PBEsol + Landauer transport run on Cl at the Σ9 (114)[11̄0] symmetric tilt grain boundary in bcc Mo, interstitial dopant, areal concentration 2.37×10¹⁸ m⁻² (remark: the same calculation in r2SCAN missed its lab check on pure metals' clean boundaries) finished: added area-specific resistance vs. the undoped boundary = 0.182 fΩ m², areal resistance = 1.02 fΩ m², mean electron reflectance = 56.5 %, Landauer conductance per unit cross-sectional area = 0.5515 ×10¹⁵ S/m²